Task: estimate the r2SCAN meta-GGA result for monoclinic calcium platinum gallium germanide Ca2Pt2GaGe3 [Cm, monoclinic].
Answer: 5d-projected electron count per Pt site in the occupied bands 9.0, platinum 5d band centre (filled states only, Fermi level at zero) -3.95 eV, 4s-projected electron count per Ga site in the occupied bands 1.3, gallium 4s band centre (filled states only, Fermi level at zero) -6.51 eV, 4p-projected electron count per Ga site in the occupied bands 2.4 and gallium 4p band centre (filled states only, Fermi level at zero) -3.40 eV

Task: estimate the r2SCAN meta-GGA result for SrLaS2F [P4/nmm].
Answer: 2p-projected electron count per F site in the occupied bands 5.8 and VBM-referenced center of mass of the occupied F 2p partial DOS -3.69 eV

Q: What does r2SCAN meta-GGA give for tetragonal intermetallic BaSr3Mg2 [P4/mmm, tetragonal]?
A: The 5p-projected electron count per Ba site in the occupied bands is 6.0 and the barium 5p band centre (filled states only, Fermi level at zero) is -14.73 eV.

Q: What does r2SCAN+rVV10 give for Rb2AgHCl6 [P21/c]?
A: The 3p-projected electron count per Cl site in the occupied bands is 5.5 and the VBM-referenced center of mass of the occupied Cl 3p partial DOS is -1.30 eV.

Task: estimate the r2SCAN+rVV10 result for monoclinic AmO2(IO3)2 [P2_1/c, monoclinic].
Answer: 6d-projected electron count per Am site in the occupied bands 1.5, VBM-referenced center of mass of the occupied Am 6d partial DOS -3.42 eV, 5f-projected electron count per Am site in the occupied bands 5.9, VBM-referenced center of mass of the occupied Am 5f partial DOS -1.40 eV, 5p-projected electron count per I site in the occupied bands 2.2 and VBM-referenced center of mass of the occupied I 5p partial DOS -4.84 eV

Q: What does r2SCAN meta-GGA give for tetragonal intermetallic Fe3Al4 [I4/mmm, tetragonal]?
A: The 3d-projected electron count per Fe site in the occupied bands is 7.0, the iron 3d band centre (filled states only, Fermi level at zero) is -2.08 eV, the 3p-projected electron count per Al site in the occupied bands is 2.3 and the aluminum 3p band centre (filled states only, Fermi level at zero) is -4.16 eV.

Task: estimate the r2SCAN meta-GGA result for tetragonal lanthanum chromium phosphide LaCr2P2 [I4/mmm, tetragonal].
Answer: 5d-projected electron count per La site in the occupied bands 2.1, 4f-projected electron count per La site in the occupied bands 0.2, lanthanum 4f band centre (filled states only, Fermi level at zero) -1.88 eV, 3d-projected electron count per Cr site in the occupied bands 5.1, chromium 3d band centre (filled states only, Fermi level at zero) -2.29 eV and 3p-projected electron count per P site in the occupied bands 3.8

Q: What does r2SCAN+rVV10 give for monoclinic thallium indium plutonium telluride Tl3InPu2Te6 [C2/m, monoclinic]?
A: The 6d-projected electron count per Pu site in the occupied bands is 2.0, the 5f-projected electron count per Pu site in the occupied bands is 5.4, the VBM-referenced center of mass of the occupied Pu 5f partial DOS is -0.87 eV, the 5s-projected electron count per Te site in the occupied bands is 1.7, the VBM-referenced center of mass of the occupied Te 5s partial DOS is -10.74 eV and the 5p-projected electron count per Te site in the occupied bands is 4.3.

Task: estimate the r2SCAN meta-GGA result for Sc2Ti4Sn3C3 [C2/c].
Answer: 2p-projected electron count per C site in the occupied bands 3.4 and carbon 2p band centre (filled states only, Fermi level at zero) -3.21 eV

Task: estimate the r2SCAN meta-GGA result for orthorhombic intermetallic Sr3In9Al2 [Immm, orthorhombic].
Answer: 5s-projected electron count per In site in the occupied bands 1.2, indium 5s band centre (filled states only, Fermi level at zero) -5.58 eV, 5p-projected electron count per In site in the occupied bands 2.2, indium 5p band centre (filled states only, Fermi level at zero) -2.93 eV, 3p-projected electron count per Al site in the occupied bands 2.1 and aluminum 3p band centre (filled states only, Fermi level at zero) -3.22 eV

Task: estimate the r2SCAN meta-GGA result for monoclinic Mg2ScO2(PO4) [C2/c, monoclinic].
Answer: 3d-projected electron count per Sc site in the occupied bands 1.2, VBM-referenced center of mass of the occupied Sc 3d partial DOS -2.27 eV, 3p-projected electron count per P site in the occupied bands 1.0, VBM-referenced center of mass of the occupied P 3p partial DOS -5.44 eV, 2p-projected electron count per O site in the occupied bands 5.2 and VBM-referenced center of mass of the occupied O 2p partial DOS -2.25 eV

Q: What does r2SCAN+rVV10 give for rhombohedral ZrHSeI [R3m, rhombohedral]?
A: The 4d-projected electron count per Zr site in the occupied bands is 2.9, the VBM-referenced center of mass of the occupied Zr 4d partial DOS is -3.06 eV, the 1s-projected electron count per H site in the occupied bands is 1.2, the VBM-referenced center of mass of the occupied H 1s partial DOS is -4.64 eV, the 4p-projected electron count per Se site in the occupied bands is 4.5 and the VBM-referenced center of mass of the occupied Se 4p partial DOS is -2.01 eV.

Task: estimate the r2SCAN meta-GGA result for orthorhombic KY(CN2)2 [Pbcn, orthorhombic].
Answer: 3p-projected electron count per K site in the occupied bands 6.0, VBM-referenced center of mass of the occupied K 3p partial DOS -12.37 eV, 4d-projected electron count per Y site in the occupied bands 1.3, VBM-referenced center of mass of the occupied Y 4d partial DOS -3.44 eV, 2p-projected electron count per C site in the occupied bands 1.9 and VBM-referenced center of mass of the occupied C 2p partial DOS -4.32 eV

Q: What does r2SCAN+rVV10 give for rhombohedral TlAgB2Br8 [R-3, rhombohedral]?
A: The 4p-projected electron count per Br site in the occupied bands is 5.2 and the VBM-referenced center of mass of the occupied Br 4p partial DOS is -2.15 eV.

Q: What does r2SCAN meta-GGA give for orthorhombic rhenium cobalt boride ReCoB [Pnma, orthorhombic]?
A: The 5d-projected electron count per Re site in the occupied bands is 5.8, the rhenium 5d band centre (filled states only, Fermi level at zero) is -4.27 eV, the 3d-projected electron count per Co site in the occupied bands is 7.8, the cobalt 3d band centre (filled states only, Fermi level at zero) is -2.67 eV, the 2p-projected electron count per B site in the occupied bands is 2.7 and the boron 2p band centre (filled states only, Fermi level at zero) is -5.34 eV.

Task: estimate the r2SCAN+U+rVV10 result for Ba2CuCl6 [P21/c].
Answer: 5p-projected electron count per Ba site in the occupied bands 6.0, VBM-referenced center of mass of the occupied Ba 5p partial DOS -10.75 eV, 3d-projected electron count per Cu site in the occupied bands 9.3, VBM-referenced center of mass of the occupied Cu 3d partial DOS -3.29 eV, 3p-projected electron count per Cl site in the occupied bands 5.7 and VBM-referenced center of mass of the occupied Cl 3p partial DOS -1.59 eV